[HSE06 ΔSCF on r2SCAN geometries] amorphous InZnO_x (In/Zn = 2/1), In atom (neighbours O at 2.01, 2.04, 2.08, 2.22 and 2.34 Å; nearest metal In at 3.23 Å; 3.64 Å from the defect) at an O vacancy (charge +2; the missing O was bonded to 4 In and 1 Zn; nearest metals Zn at 2.3 Å, In at 2.4 Å, In at 2.4 Å, In at 2.5 Å and In at 2.8 Å) (remark: not checked against measurements; a learned potential made the glass; includes a lasting rearrangement of the glass; without the cell's charged background, about 0.2 eV higher per unit of positive charge): ΔE_B(In 3d) with respect to the pristine-film In average = -0.10 eV
[r2SCAN ΔSCF] amorphous indium gallium zinc oxide with an atomic ratio of In:Ga:Zn = 2:3:1, In atom (neighbours O at 2.15, 2.20, 2.21, 2.21 and 2.45 Å; H at 1.83 Å; nearest metal In at 3.00 Å; 1.83 Å from the defect) at an O vacancy holding two H (charge 0; as two H on metals; the missing O was bonded to 1 In and 2 Ga; nearest metals Ga at 1.8 Å, In at 2.2 Å, Ga at 2.4 Å, Ga at 3.4 Å and Ga at 3.8 Å) (remark: not checked against measurements; a learned potential made the glass): ΔE_B(In 3d) with respect to the pristine-film In average = 0.14 eV
[LAK ΔSCF on r2SCAN geometries] amorphous In-Zn oxide (In:Zn = 1:2), In atom (with a share of the trapped electrons; neighbours O at 2.18, 2.19, 2.20 and 2.46 Å; nearest metal Zn at 2.54 Å; 3.93 Å from the defect) at interstitial H (charge -1; as a hydroxyl; nearest metals Zn at 2.3 Å, Zn at 2.5 Å, In at 2.6 Å, In at 2.6 Å and In at 2.8 Å) (remark: not checked against measurements; a learned potential made the glass; it may ionize in a larger cell; metals trap two of the electrons, and in HSE06 such forms are almost never as stable as charge +1; includes a lasting rearrangement of the glass; without the cell's charged background, about 0.2 eV higher per unit of positive charge): ΔE_B(In 3d) with respect to the pristine-film In average = -0.79 eV
[HSE06 ΔSCF on r2SCAN geometries] amorphous In-Zn oxide (In:Zn = 5:1), metal with a share of the trapped electrons at an O vacancy (charge 0) (remark: not checked against measurements; a learned potential made the glass; most sites may ionize in a larger cell; some sites aren't minima in HSE06; some sites include a lasting rearrangement of the glass): In 3d BE shift vs. the defect-free film's In mean (average of 33 In sites) = -0.28 eV, minimum In 3d core-level binding-energy shift over 33 In sites (relative to the In mean in the defect-free film) = -0.82 eV, In 3d BE shift vs. the defect-free film's In mean (highest of 33 sites occupied by In) = 0.40 eV, In 3d XPS BE shift variability between sites where the probed atom is In (1 SD, n = 33) = 0.33 eV, In 3d XPS binding-energy shift from the element's average in the defect-free film (mean over the 9 sites 3-fold coordinated by O) = -0.22 eV, In 3d XPS binding-energy shift from the element's average in the defect-free film (mean over the 17 sites 4-fold coordinated by O) = -0.26 eV
[HSE06 ΔSCF on r2SCAN geometries] amorphous In-Ga oxide (In:Ga = 2:1), In atom (with a share of the trapped electrons; neighbours O at 2.14, 2.15, 2.24, 2.37 and 2.50 Å; nearest metal In at 2.77 Å; 2.98 Å from the defect) at interstitial H (charge -1; as a hydroxyl; nearest metals Ga at 2.4 Å, In at 2.7 Å, In at 2.8 Å, Ga at 2.8 Å and In at 3.0 Å) (remark: not checked against measurements; a learned potential made the glass; it may ionize in a larger cell; metals trap two of the electrons, and in HSE06 such forms are almost never as stable as charge +1; without the cell's charged background, about 0.2 eV higher per unit of positive charge): ΔE_B(In 3d) with respect to the pristine-film In average = -0.57 eV
[r2SCAN ΔSCF on HSE06 geometries] amorphous SiO2 on amorphous InGaZnO4 (model 2), In atom (bonded to 5 O at 2.09 to 2.36 Å and 1 H at 2.12 Å; bonded to the added H; 0.4 Å into the amorphous InGaZnO4 from the interface) at an O vacancy with added H (charge +1; 1.0 Å into the amorphous InGaZnO4 from the interface) in a stack (remark: atoms' shifts narrowly missed their lab check; one small model of the interface; includes a wider rearrangement of the stack): ΔBE (In 3d, same atom, with defect minus without) = 0.80 eV
[PBEsol ΔSCF on r2SCAN geometries] cadmium telluride (CdTe), In_Cd-As_Te pair, charge 0, atom: In with 1 As at 2.59 Å and 3 Te at 2.87 Å, part of the defect (remark: such values missed their lab check, which had only other elements): In 3d XPS chemical shift vs. In on the Cd site (q = +1) = -0.52 eV
[r2SCAN ΔSCF] amorphous InZnO_x (In/Zn = 1/1), In atom (with a share of the trapped electrons; neighbours O at 2.07, 2.10 and 2.19 Å; nearest metal In at 2.92 Å; 1.41 Å from the defect) at an O vacancy (charge 0; the missing O was bonded to 4 In; nearest metals In at 1.4 Å, In at 2.0 Å, In at 2.4 Å, In at 2.5 Å and Zn at 3.3 Å) (remark: not checked against measurements; a learned potential made the glass): ΔE_B(In 3d) with respect to the pristine-film In average = 0.02 eV
[LAK ΔSCF on r2SCAN geometries] amorphous indium gallium zinc oxide with an atomic ratio of In:Ga:Zn = 1:4:1, In atom (neighbours O at 2.05, 2.08, 2.13, 2.22, 2.33 and 2.40 Å; nearest metal Ga at 3.06 Å), defect-free, quenched sample 5 (remark: not checked against measurements; a learned potential made the glass): ΔE_B(In 3d) with respect to the pristine-film In average = 0.13 eV
[LAK ΔSCF on r2SCAN geometries] amorphous InZnO_x (In/Zn = 1/3), In atom (with a share of the trapped electrons; neighbours O at 2.12, 2.15, 2.17 and 2.33 Å; nearest metal In at 2.86 Å; 2.04 Å from the defect) at an O vacancy (charge 0; the missing O was bonded to 3 In and 1 Zn; nearest metals In at 1.8 Å, In at 2.0 Å, Zn at 2.5 Å, In at 2.7 Å and In at 3.5 Å) (remark: not checked against measurements; a learned potential made the glass; it may ionize in a larger cell): ΔE_B(In 3d) with respect to the pristine-film In average = -0.26 eV
[HSE06 ΔSCF on r2SCAN geometries] amorphous indium gallium zinc oxide with an atomic ratio of In:Ga:Zn = 4:1:1, In atom (neighbours O at 2.13, 2.14, 2.14 and 2.15 Å; H at 1.85 Å; nearest metal In at 3.28 Å; 1.85 Å from the defect) at interstitial H (charge -1; as H on metal; nearest metals In at 1.8 Å, In at 2.1 Å, Zn at 3.0 Å, In at 3.1 Å and In at 3.4 Å) (remark: not checked against measurements; a learned potential made the glass; usually not the lowest form at this charge; without the cell's charged background, about 0.2 eV higher per unit of positive charge): ΔE_B(In 3d) with respect to the pristine-film In average = -0.05 eV
[r2SCAN ΔSCF] amorphous indium gallium zinc oxide with an atomic ratio of In:Ga:Zn = 3:2:1, In atom (with a share of the trapped electrons; neighbours O at 2.16, 2.20, 2.24, 2.32 and 2.55 Å; nearest metal In at 2.94 Å; 1.67 Å from the defect) at an O vacancy with one H 2.4 Å away (charge -1; as H on metal; the missing O was bonded to 1 In, 1 Ga and 2 Zn; the metals nearest to the vacant site are In at 1.7 Å, In at 1.9 Å, Ga at 2.5 Å, In at 2.5 Å and In at 3.4 Å) (remark: not checked against measurements; a learned potential made the glass; it may ionize in a larger cell; metals trap two of the electrons, and in HSE06 such forms are almost never as stable as charge +1; without the cell's charged background, about 0.2 eV higher per unit of positive charge): ΔE_B(In 3d) with respect to the pristine-film In average = -0.15 eV